crystal	theory	mean density of states in a window of roughly ±0.2 eV centred on EF [states/eV per atom]	Fermi velocity averaged over the Fermi surface [10⁵ m/s]
δ-NbH₂	DFT (PBE)	0.333	5.305